First-principles data

crystal	symmetry	case	functional	remark	result
Ni7Pt2	P-62m	-	GGA-PBEsol	-	D_calc 12.53 g/cm³; mean distance to the closest neighbouring atom 2.413 Å; unit-cell parameter a 6.917 Å; unit-cell parameter c 2.562 Å; average distance from the Pt site to its 11 nearest neighbors 2.552 Å
orthorhombic MgAg2GeTe4	Ama2	-	GGA-PBEsol	-	E − E(I-42m ordering) -1.454 meV per atom
rhombohedral Au3NbS3Se	R3m	constrained to the Ag3NbS3Se lattice	r²SCAN	-	electron effective mass m* 0.24 m_e
orthorhombic CdMnSSe	Pmm2	ferromagnetic (010) planes stacked antiferromagnetically	revPBE0	-	computed Eg 2.90 eV
orthorhombic Hg3TeSe2	Cmc21	-2% strain applied along the [001] axis	r²SCAN	-	volume per atom 31.3 Å³/atom
Nb4Rh4As3P	Pm	-	r2SCAN+rVV10	doubtful: it includes the strain energy of another functional's geometry	formation enthalpy -0.76 eV atom⁻¹
tetragonal VCrPt6	P4/mmm	biaxially strained by -1.5% in the (001) plane	r2SCAN+SOC	-	N(E) within ~0.2 eV of EF 0.915 states/eV per atom; max. atomic spin moment ms 3.358 Bohr magnetons; maximum absolute local orbital moment 0.092 Bohr magnetons
trigonal Pd2AuCuSn4	P312	-	MACE-MPA-0 (machine-learned potential)	-	bulk modulus B0 81 GPa
orthorhombic Na2CdBr4	Cmmm	-1.5% strain applied along the [001] axis	LDA	doubtful	directionally averaged hole effective mass (harmonic mean) 1.590 m_e
tetragonal Sc6Ru4FeCo	P4/mmm	+2% strain applied along the [100] axis	r²SCAN	doubtful	total energy per atom referenced to zero strain 5.480 meV per atom; σ (uniaxial, tension positive) 2.056 GPa
triclinic La2AgAuO4	P-1	+2% strain along the [010] axis, no transverse cell relaxation	HSE	-	electron effective mass m* 0.60 m_e
monoclinic Ni3Cu2Co2	C2/m	-	WC	-	computed Eg 0.00 eV